First-principles data

PBE0-D3(BJ)/SMD//B3LYP-D4 with 12 explicit outer waters gives the dissociation C2H2O4 ⇌ C2HO4⁻ + H⁺ in water (ligand, in any protonation state: oxalate) (remark: the method's mean absolute error on like measurements is 1.6 log units) a pKa (25 °C) of -0.3.
PBEsol predicts that the Y vacancy on the Si/Y-terminated (001) surface of CrB-type YSi (unreconstructed surface) (remark: the same calculation in r2SCAN missed its lab check on pure metals' adatoms; a lower path may exist; this ideal face wouldn't be stable in equilibrium) has a migration energy Em for motion across [100] of 2.90 eV and a diffusion activation energy Q = E_f + Em across [100], stoichiometric crystal at 300 °C of 4.01 eV.
PBEsol gives wz-Al0.67Sc0.33N with a cation-site In concentration of 8.33% (zero external stress, random alloy modelled by one Al28Sc16In4N48 SQS) (remark: the same calculation in r2SCAN+rVV10 missed its lab check) an εxx^∞ (x ⊥ c) of 5.59 and an ion-clamped dielectric constant parallel to c of 5.93.
binary-encounter-Bethe (BEB) theory on Hartree-Fock orbitals with an ωB97M-V threshold predicts that gaseous SiH(vinyl) (name: hydrido(vinyl)silicon) (remark: not checked against measurements) has a total electron impact ionisation cross-section at 70 eV of 9.05 Å², a total electron impact ionisation cross-section at 100 eV of 8.47 Å², a total electron impact ionisation cross-section at 200 eV of 6.37 Å², a total electron impact ionisation cross-section at 500 eV of 3.59 Å² and a total electron impact ionisation cross-section at 1000 eV of 2.14 Å².
HSE06 gives wz-Zn0.67Mg0.33O with a cation-site Be concentration of 16.7% (fully relaxed, single Zn24Mg16Be8O48 SQS, single domain) (remark: not checked against measurements) a stiffness coefficient C11 of 225 GPa, a stiffness coefficient C12 of 115 GPa, a stiffness coefficient C13 of 104 GPa, a stiffness coefficient C33 of 210 GPa and a stiffness coefficient C44 of 55 GPa.
RPBE//r²SCAN+rVV10 predicts that the reaction Hf* + F* + HBr(g) → HfBr* + HF(g) at the added Hf atom (originally bonded to 6 F) on HfF4(100) surface with one added formula unit of HfF4 (in-plane supercell area: 1.52 nm2) (remark: not checked against measurements) has a reaction energy for uptake of the ligand of 0.37 eV.
ωB97M-V//ωB97X-D3(BJ) predicts that SnOCl → SnCl + O (gas phase) (remark: not checked against measurements) has a ΔE_diss(0 K) of 3.37 eV.
PBEsol predicts that the band of the symmetric C-H stretch of CH3 bonded to Si (3 modes per cell) at the reacting site after the step O-H* + SiMe3Cl → O-SiMe3* + HCl on amorphous SiO2 with 4.1 OH per nm² (1.5 nm² cell) (remark: not checked against measurements; one small patch, and a learned potential made the glass; the product may have lower forms; rough, from few k-points) has a per-cell infrared absorption intensity summed over x and y in the surface plane of 28 km/mol.
ωB97M-V/SMD//B3LYP-D4 predicts that Zr–N bond cleavage in Zr(OH)3-NHZr(OH)3 (a cluster model of an oxidized zirconium nitride surface) by OH⁻ in aqueous solution (hydrolysis reaction, 3 additional explicit waters, etchant concentration 1 mol/L) (remark: this method missed its lab check; includes the metal's uptake of water; the metal may hold too few waters; forms with a further bridge, which can be much lower, were left out) has a G(reactant complex) − G(separated reactants) at 25 °C of -162.7 kJ/mol and a G(product complex) − G(separated reactants) at 25 °C of -190.3 kJ/mol.
B3LYP-D4/C-PCM predicts that the second transition state in the aqueous cleavage of the Si-O bond of Si(OH)3-OAl(OH)2(H2O) (a cluster model of a silicate of Al) by H3PO4 (3 further explicit waters, etchant at 1 mol/L, associative path; at this point: H transfer) has a length of the Si–O bond to the leaving group of 1.684 Å and a modulus of the imaginary frequency ωi of 582 cm⁻¹.
r²SCAN+rVV10//rev-vdW-DF2 predicts that the CH(CH2CH3)CH2CH2CH2CH2 ring adsorbed on Ir(211) (remark: the same calculation in rev-vdW-DF2 missed its lab check on binding energies) has a harmonic Gibbs free energy of adsorption at 10 Pa and 200 °C of -0.05 eV, a harmonic Gibbs free energy of adsorption at 10 Pa and 300 °C of 0.22 eV and a harmonic Gibbs free energy of adsorption at 10 Pa and 400 °C of 0.48 eV.
transition-state theory on HSE06-D3(BJ)//r²SCAN+rVV10 gives the reaction Mg(C5H5)2(g) → MgC5H5* + C5H5* (dissociative adsorption; MgC5H5 goes to the Ga atom and C5H5 to the As atom) at two top atoms that surface each other across a trough (bare Ga and bare As) on GaAs(110) surface without adsorbates (1.35 nm² simulation cell) (remark: r2SCAN+rVV10 missed its lab check on barriers; a lower path may exist) a lg(k/s⁻¹), intermediate → TS, at 400 °C of -5.7, a lg(k/s⁻¹), intermediate → TS, at 550 °C of -2.2 and a lg(k/s⁻¹), intermediate → TS, at 700 °C of 0.2.
r²SCAN+rVV10 predicts that SiF2/Si(111):H, with each top-layer Si bonded to a single H (molecular adsorption, coverage 0.87 nm⁻²) has an E_def(surface) of 0.04 eV, an energy cost of distorting the adsorbate from its free geometry to its adsorbed geometry of 0.01 eV, an adsorbate-surface interaction energy E_int at the adsorbed geometry of -0.34 eV, a dispersion component of the adsorption energy from the nonlocal correlation functional of -0.14 eV, a zero-point vibrational energy difference upon adsorption of 0.02 eV and a highest-frequency harmonic mode of the adsorbate of 817 cm⁻¹.
RPBE//rev-vdW-DF2 predicts that the reaction CH2C* → CHC* + H* on Si-terminated CoSi2(111) (remark: not checked against measurements) has a ΔrE for separately adsorbed species of 0.24 eV.
HSE06 predicts that La3Nb2N6 (#139) (r2SCAN-optimized geometry) has a ρ₀λ product along a (constant mean free path approximation) of 25.6 ×10⁻¹⁶ Ω m², a (ρ₀λ)_c, constant mean free path of 2200 ×10⁻¹⁶ Ω m² and a resistivity-mean free path product ρλ in the constant-λ approximation (from the orientationally averaged conductivity) of 38.2 ×10⁻¹⁶ Ω m².
transition-state theory on optB88-vdW//r²SCAN+rVV10 predicts that the reaction HfCpCl3 → Hf(C5H5)Cl2* + Cl* (HfCpCl3 = trichloro(cyclopentadienyl)hafnium) at a full inhibitor layer of butanethiol (bound by BuSH → C4H9S* + ½ H2; 5.7 per nm²), less one molecule per cell, on bare ruthenium(0001) (1.57 nm² periodic slab, gas held at 10 Pa) (remark: not checked against measurements; from a constrained structure, not a true saddle; the inhibitors move aside, over an unknown barrier; the product can fall back, so it assumes a further step that takes 1 s; the top may be a constrained point on the way into the layer; with estimated vibrations) has a log10(r_net / s⁻¹) per site at 150 °C, competing reactions neglected of -17.3, a log10(r_net / s⁻¹) per site at 250 °C, competing reactions neglected of -16.8 and a log10(r_net / s⁻¹) per site at 350 °C, competing reactions neglected of -16.4.
optB88-vdW on rev-vdW-DF2 geometries gives an ordered monolayer of the phosphonic acid C12H27O3P (R-PO(OH)2 → RPO3* + H2, R = dodecyl) on bare Cu(100) (3.94 molecules per nm², 1 per cell) (remark: not checked against measurements; noisy by about 0.05 eV) a WF of the uncoated surface of 4.84 eV.
PBEsol at r²SCAN's lattice gives the (C(Si) + O(N)) complex in beta-Si3N4 (charge +1, Cs symmetry, local vibrational mode: the 3rd highest of 3, in a phonon gap) (remark: its lab check passed, but had no case like this; may lie within the host's longitudinal optical band) a harmonic vibrational frequency of 742 cm⁻¹.
r²SCAN ΔSCF predicts that an In atom (with a share of the trapped electrons; neighbours O at 2.03, 2.12 and 2.18 Å; nearest metal Ga at 2.83 Å; 3.03 Å from the defect) at interstitial H (charge -1; as a hydroxyl; nearest metals Ga at 2.6 Å, In at 2.9 Å, In at 3.0 Å, Ga at 3.8 Å and Zn at 3.8 Å) in InGaZnO4 in a low-density amorphous state at 4.75 g/cm³ (remark: not checked against measurements; a learned potential made the glass; metals trap two of the electrons, and in HSE06 such forms are almost never as stable as charge +1; without the cell's charged background, about 0.2 eV higher per unit of positive charge) has a ΔEB(In 3d) with respect to the pristine-film In average of -0.58 eV.
r²SCAN + T-matrix and Boltzmann transport gives a substitutional manganese impurity at the carbon site in 3C-CSi (1 × 10²⁰ defects per cm³ in the +1 charge state, 2 unpaired spins each, manganese displaced to an interstitial-like position next to its vacated site, excluding scattering by free carriers) (remark: this method missed its lab check on dopants that give free carriers; the defect's scattering is probably a little low; leaves out scattering by the defect's spin or reorientation; may not be converged in the phonon mesh) a drop in κ_lat at room temperature of 61 % and an added lattice thermal resistivity Δ(1/κL) at room temperature of 3.1 m K/kW.
r²SCAN predicts that S substituting for Si at the metastable form of the coincidence interface of C54 TiSi2(001) with N-terminated wurtzite AlN(000-1) (0.79 nm² per solute atom, 4:9 coincidence of surface unit cells, 0.1° in-plane rotation, strain in AlN of 2.5% and 1.9%, a-axis shortest and c-axis longest) (remark: this method missed its lab check; an idealized interface, with no sites tried inside the AlN; the clean interface may be only metastable; the conductor would break within itself first; includes a transfer of charge that parted faces wouldn't have) has a Rice-Wang embrittlement energy per solute atom, signed negative for embrittlers and positive for cohesion enhancers, solute ending up on the AlN fracture surface of 0.73 eV and a change in Griffith work of interfacial separation due to the solute, per unit area, solute on the AlN free surface after cleavage of 0.15 J/m^2.
optB88-vdW//rev-vdW-DF2 gives the surface reaction Mo(N(CH3)2)4(ads) → Mo(CH3NCH2)(N(CH3)2)3(ads) + H(ads) on Mo(110) at a preadsorbed B coverage of 24.0 nm⁻² (periodic surface cell of 1.75 square nanometres) (remark: the same calculation in rev-vdW-DF2 missed its lab check on clean surfaces' barriers; the search may have missed a lower arrangement of the layer) an activation barrier relative to the adsorbed reactant of 0.97 eV, a reverse barrier height, Eb,rev, from products at infinite separation on the surface of 2.10 eV and an Ea,app (from the gas-phase reactant) of -3.31 eV.
rev-vdW-DF2//r²SCAN+rVV10 predicts that the reaction Zr(C2H5)2* + 2 F* → Zr vacancy + ZrF2(C2H5)2(g) at a top Zr atom (originally bonded to already come out onto the surface, 6.4 Å from its site, and has 6 F) on fluorinated m-ZrO2(-111) with 18.0 F/nm² (on a reconstructed surface, cell area 1.33 nm²) (remark: not checked against measurements; the surface has many rebuilt forms, and lower ones may exist; the surface is metastable, as it has a lower form) has a desorption energy (E_des) of the etch product of 1.88 eV.
rev-vdW-DF2 on r²SCAN+rVV10 geometries gives one W atom on free-standing pristine monolayer 1H-MoS2, at 2% biaxial tension (remark: not checked against measurements) a permeation barrier across the sheet, referenced to the landing site of 1.87 eV.